DFT results

When the reaction 2 Ni(iPr-amd)2(g) + SiHCl3(g) + 7 H2(g) → Ni2Si(s) + 4 CH3CH(CH3)NCHCH3(g) + 6 C2H4(g) + 3 HCl(g) + 4 NH3(g) (iPr-amd: N,N'-diisopropylacetamidinate) is calculated with RPBE//rev-vdW-DF2 (remark: this method missed its lab check, putting depositions too far uphill), the ΔEel for the reaction is -0.99 eV, the Gibbs reaction energy at 200 °C, all gases at 1 bar each is -7.31 eV, the Gibbs reaction energy at 300 °C, all gases at 1 bar each is -8.67 eV and the Gibbs reaction energy at 400 °C, all gases at 1 bar each is -9.99 eV.
When the reaction WOF4(g) + 2/3 CH3CH2OH(g) → W(s) + 1/3 CO2(g) + CO(g) + 4 HF(g) is calculated with rev-vdW-DF2 (remark: this method missed its lab check, putting depositions too far uphill), the ΔEel for the reaction is 4.38 eV, the Gibbs reaction energy at 200 °C, all gases at 1 bar each is 1.78 eV, the Gibbs reaction energy at 300 °C, all gases at 1 bar each is 1.28 eV and the Gibbs reaction energy at 400 °C, all gases at 1 bar each is 0.78 eV.
We ran rev-vdW-DF2 on the reaction Cu(dmap)2(g) → Cu(s) + Hdmap(g) + CH3N(CH3)CH2C(CH3)O(g) (Hdmap: 1-dimethylamino-2-propanol, dmap: 1-dimethylamino-2-propoxide) (remark: this method missed its lab check, putting depositions too far uphill) and found that its ΔEel for the reaction is -0.60 eV, its Gibbs reaction energy at 200 °C, all gases at 1 bar each is -1.71 eV, its Gibbs reaction energy at 300 °C, all gases at 1 bar each is -1.93 eV and its Gibbs reaction energy at 400 °C, all gases at 1 bar each is -2.14 eV.
When the reaction 1/2 [Cu(iPr-amd)]2(g) + 7/2 [AlH(CH3)2]2(g) → CuAl2(s) + Al(iPr-amd)(CH3)2(g) + 4 Al(CH3)3(g) + 7/2 H2(g) (iPr-amd: N,N'-diisopropylacetamidinate) is calculated with r2SCAN+rVV10//rev-vdW-DF2 (remark: this method missed its lab check, putting depositions too far uphill), the ΔEel for the reaction is -0.13 eV, the Gibbs reaction energy at 200 °C, all gases at 1 bar each is -3.42 eV, the Gibbs reaction energy at 300 °C, all gases at 1 bar each is -4.05 eV and the Gibbs reaction energy at 400 °C, all gases at 1 bar each is -4.68 eV.
We ran RPBE//rev-vdW-DF2 on the reaction Ru(hfac)2(CO)2(g) + 5/2 CH3OH(g) + 6 O2(g) → Ru(s) + 6 CO2(g) + 17/2 CO(g) + 12 HF(g) (hfac: hexafluoroacetylacetonate) (remark: this method missed its lab check, putting depositions too far uphill) and found that its ΔEel for the reaction is -23.06 eV, its Gibbs reaction energy at 200 °C, all gases at 1 bar each is -36.22 eV, its Gibbs reaction energy at 300 °C, all gases at 1 bar each is -38.75 eV and its Gibbs reaction energy at 400 °C, all gases at 1 bar each is -41.28 eV.
When the reaction 5 Ti(C6H6)2(g) + 6 SiH3Cl(g) → Ti5Si3(s) + 10 C6H6(g) + 3 SiH2Cl2(g) + 6 H2(g) is calculated with RPBE//rev-vdW-DF2 (remark: this method missed its lab check, putting depositions too far uphill), the ΔEel for the reaction is -8.46 eV, the Gibbs reaction energy at 200 °C, all gases at 1 bar each is -13.10 eV, the Gibbs reaction energy at 300 °C, all gases at 1 bar each is -14.05 eV and the Gibbs reaction energy at 400 °C, all gases at 1 bar each is -15.00 eV.
When the reaction Ni(CH2CHCH2)Cp(g) + AlI3(g) → NiAl(s) + CpH(g) + 1/2 CH2CHCHCH2(g) + 1/2 C2H2(g) + 3/2 I2(g) is calculated with rev-vdW-DF2 (remark: this method missed its lab check, putting depositions too far uphill), the ΔEel for the reaction is 2.25 eV, the Gibbs reaction energy at 200 °C, all gases at 1 bar each is 1.21 eV, the Gibbs reaction energy at 300 °C, all gases at 1 bar each is 1.01 eV and the Gibbs reaction energy at 400 °C, all gases at 1 bar each is 0.81 eV.
When the reaction 3 Al(C2H5)3(g) + 2 NiCp(NO)(g) → Ni2Al3(s) + 2 CH2CHCHCH2(g) + 6 C2H4(g) + 3 C2H6(g) + 2 CO(g) + 1/2 H2(g) + N2(g) is calculated with r2SCAN+rVV10//rev-vdW-DF2 (remark: this method missed its lab check, putting depositions too far uphill), the ΔEel for the reaction is -1.64 eV, the Gibbs reaction energy at 200 °C, all gases at 1 bar each is -8.42 eV, the Gibbs reaction energy at 300 °C, all gases at 1 bar each is -9.71 eV and the Gibbs reaction energy at 400 °C, all gases at 1 bar each is -10.98 eV.
We ran optB88-vdW//rev-vdW-DF2 on the reaction Ni(CH2CHCH2)Cp(g) + (CH3)2NNH2(g) → Ni(s) + 8/3 CH3CHCH2(g) + 2 HCN(g) (remark: this method missed its lab check, putting depositions too far uphill) and found that its ΔEel for the reaction is 0.49 eV, its Gibbs reaction energy at 200 °C, all gases at 1 bar each is -2.04 eV, its Gibbs reaction energy at 300 °C, all gases at 1 bar each is -2.52 eV and its Gibbs reaction energy at 400 °C, all gases at 1 bar each is -3.00 eV.
When the reaction 5 MoF5(g) + 34/3 SiH3CH3(g) → Mo5Si3(s) + 25/3 SiF3CH3(g) + 31/2 H2(g) + 3 CH4(g) is calculated with r2SCAN+rVV10//rev-vdW-DF2 (remark: this method missed its lab check, putting depositions too far uphill), the ΔEel for the reaction is -36.83 eV, the Gibbs reaction energy at 200 °C, all gases at 1 bar each is -40.79 eV, the Gibbs reaction energy at 300 °C, all gases at 1 bar each is -41.56 eV and the Gibbs reaction energy at 400 °C, all gases at 1 bar each is -42.37 eV.
When the reaction Zr(N(CH3)2)4(g) + 2 SiH4(g) → ZrSi2(s) + 4 CH3NCH2(g) + 6 H2(g) is calculated with rev-vdW-DF2 (remark: this method missed its lab check, putting depositions too far uphill), the ΔEel for the reaction is 4.11 eV, the Gibbs reaction energy at 200 °C, all gases at 1 bar each is -0.88 eV, the Gibbs reaction energy at 300 °C, all gases at 1 bar each is -1.76 eV and the Gibbs reaction energy at 400 °C, all gases at 1 bar each is -2.65 eV.
We ran r2SCAN+rVV10//rev-vdW-DF2 on the reaction Mo(N(CH3)2)4(g) + 32/13 BH3(g) → Mo(s) + 32/13 BH2N(CH3)2(g) + 8/13 HN(CH3)2(g) + 6/13 N2(g) + 24/13 CH4(g) (remark: this method missed its lab check, putting depositions too far uphill) and found that its ΔEel for the reaction is -6.83 eV, its Gibbs reaction energy at 200 °C, all gases at 1 bar each is -7.85 eV, its Gibbs reaction energy at 300 °C, all gases at 1 bar each is -8.10 eV and its Gibbs reaction energy at 400 °C, all gases at 1 bar each is -8.34 eV.
We ran r2SCAN+rVV10//rev-vdW-DF2 on the reaction Ti(N(CH3)2)2Cl2(g) + 2 Al(CH3)3(g) + 3/2 H2(g) → TiAl(s) + Al(CH3)Cl2(g) + 2 CH3NCH2(g) + 5 CH4(g) (remark: this method missed its lab check, putting depositions too far uphill) and found that its ΔEel for the reaction is -0.15 eV, its Gibbs reaction energy at 200 °C, all gases at 1 bar each is -1.88 eV, its Gibbs reaction energy at 300 °C, all gases at 1 bar each is -2.25 eV and its Gibbs reaction energy at 400 °C, all gases at 1 bar each is -2.60 eV.
We ran optB88-vdW//rev-vdW-DF2 on the reaction 2 MoOCl4(g) + 2 SiH3CH3(g) → MoSi2(s) + MoO2Cl2(g) + 3 Cl2(g) + 3 H2(g) + 2 CH3(g) (remark: this method missed its lab check, putting depositions too far uphill) and found that its ΔEel for the reaction is 9.45 eV, its Gibbs reaction energy at 200 °C, all gases at 1 bar each is 6.13 eV, its Gibbs reaction energy at 300 °C, all gases at 1 bar each is 5.52 eV and its Gibbs reaction energy at 400 °C, all gases at 1 bar each is 4.91 eV.
When the reaction 3 MoH2Cp2(g) + SiCl4(g) + 14 H2(g) → Mo3Si(s) + 15 C2H4(g) + 4 HCl(g) is calculated with optB88-vdW//rev-vdW-DF2 (remark: this method missed its lab check, putting depositions too far uphill), the ΔEel for the reaction is 1.46 eV, the Gibbs reaction energy at 200 °C, all gases at 1 bar each is 0.07 eV, the Gibbs reaction energy at 300 °C, all gases at 1 bar each is -0.63 eV and the Gibbs reaction energy at 400 °C, all gases at 1 bar each is -1.26 eV.
When the reaction NbCp(CO)4(g) + 10/3 SiH2I2(g) → NbSi2(s) + 5/3 CH3CCH(g) + 4/3 SiI2(g) + 4 CO(g) + 1/2 H2(g) + 4 HI(g) is calculated with rev-vdW-DF2 (remark: this method missed its lab check, putting depositions too far uphill), the ΔEel for the reaction is 8.44 eV, the Gibbs reaction energy at 200 °C, all gases at 1 bar each is 3.11 eV, the Gibbs reaction energy at 300 °C, all gases at 1 bar each is 2.09 eV and the Gibbs reaction energy at 400 °C, all gases at 1 bar each is 1.08 eV.
We ran optB88-vdW//rev-vdW-DF2 on the reaction 3 Pt(s) + AlH3(N(CH3)3)(g) → Pt3Al(s) + 1/2 N2(g) + 3 CH4(g) (remark: this method missed its lab check, putting depositions too far uphill) and found that its ΔEel for the reaction is -4.43 eV, its Gibbs reaction energy at 200 °C, all gases at 1 bar each is -6.04 eV, its Gibbs reaction energy at 300 °C, all gases at 1 bar each is -6.37 eV and its Gibbs reaction energy at 400 °C, all gases at 1 bar each is -6.70 eV.
We ran r2SCAN+rVV10//rev-vdW-DF2 on the reaction Ir(acac)3(g) + 9 O3(g) → Ir(s) + 15 CO(g) + 21/2 H2(g) + 9 O2(g) (acac: acetylacetonate) (remark: this method missed its lab check, putting depositions too far uphill) and found that its ΔEel for the reaction is -11.86 eV, its Gibbs reaction energy at 200 °C, all gases at 1 bar each is -31.79 eV, its Gibbs reaction energy at 300 °C, all gases at 1 bar each is -35.35 eV and its Gibbs reaction energy at 400 °C, all gases at 1 bar each is -38.88 eV.
When the reaction 3 HfCl4(g) + 9/2 (CH3)2NNH2(g) → Hf3N4(s) + 9/2 CH3NCH2(g) + 12 HCl(g) + 1/2 NH3(g) is calculated with RPBE//rev-vdW-DF2 (remark: this method missed its lab check, putting depositions too far uphill), the ΔEel for the reaction is 8.06 eV, the Gibbs reaction energy at 200 °C, all gases at 1 bar each is 0.45 eV, the Gibbs reaction energy at 300 °C, all gases at 1 bar each is -0.80 eV and the Gibbs reaction energy at 400 °C, all gases at 1 bar each is -2.06 eV.
We ran r2SCAN+rVV10//rev-vdW-DF2 on the reaction CoCp2(g) + 20 H2O(g) → Co(s) + 10 CO2(g) + 25 H2(g) (remark: this method missed its lab check, putting depositions too far uphill) and found that its ΔEel for the reaction is 9.45 eV, its Gibbs reaction energy at 200 °C, all gases at 1 bar each is -1.70 eV, its Gibbs reaction energy at 300 °C, all gases at 1 bar each is -3.13 eV and its Gibbs reaction energy at 400 °C, all gases at 1 bar each is -4.63 eV.
We ran RPBE//rev-vdW-DF2 on the reaction Ti(CH3)Cl3(g) + 33/8 SiH2I2(g) → TiSi2(s) + 1/4 SiI3CH3(g) + 15/8 SiI4(g) + 9/4 H2(g) + 3/4 CH4(g) + 3 HCl(g) (remark: this method missed its lab check, putting depositions too far uphill) and found that its ΔEel for the reaction is 1.56 eV, its Gibbs reaction energy at 200 °C, all gases at 1 bar each is 0.40 eV, its Gibbs reaction energy at 300 °C, all gases at 1 bar each is 0.16 eV and its Gibbs reaction energy at 400 °C, all gases at 1 bar each is -0.08 eV.
When the reaction Sc(Me-amd)Cp2(g) + 3/2 SiCl4(g) → ScSi(s) + 1/2 SiCl2(g) + 7 C2H2(g) + N2(g) + 5 HCl(g) (Me-amd: N,N'-dimethylacetamidinate) is calculated with rev-vdW-DF2 (remark: this method missed its lab check, putting depositions too far uphill), the ΔEel for the reaction is 23.47 eV, the Gibbs reaction energy at 200 °C, all gases at 1 bar each is 14.04 eV, the Gibbs reaction energy at 300 °C, all gases at 1 bar each is 12.34 eV and the Gibbs reaction energy at 400 °C, all gases at 1 bar each is 10.63 eV.